BaSrZrTiO6 (Pm), 1:1 superlattice | PBEsol (remark: doubtful) | conduction-band effective mass 0.90 m_e
BaSrTi2O6 (P4/mmm), 1 + 1 superlattice | GLLB-SC | conduction-band effective mass 0.76 m_e
A-type yttrium oxide (P-3m1) | PBEsol | conduction-band effective mass 0.78 m_e
InGaAl2P4 (Pm), 1:1 superlattice | LDA (remark: doubtful) | conduction-band effective mass 0.36 m_e
WMoSe2Te2 (P3m1) | PBE+D3(BJ) | conduction-band effective mass 0.46 m_e
CsSnCl2Br (P4/mmm) | MS2 | conduction-band effective mass 0.12 m_e
InGaAl2O6 (Pm), 2:2 superlattice | PBEsol | conduction-band effective mass 0.30 m_e
AlGaN2 (P-4m2), 2:2 superlattice | PBEsol+D3(BJ) | conduction-band effective mass 0.23 m_e
CuAgAl2Se4 (Pc), 2:2 superlattice | PBE | conduction-band effective mass 0.12 m_e
ZnInPS (R3m) | PBEsol | conduction-band effective mass 0.11 m_e
W4S4Se3Te (Pm) | GFN1-xTB (tight binding) (remark: doubtful: it relaxed to a cell whose proportions differ from the given one's by over 8%) | conduction-band effective mass 0.60 m_e
layered hexagonal aluminum nitride | PBE | conduction-band effective mass 0.31 m_e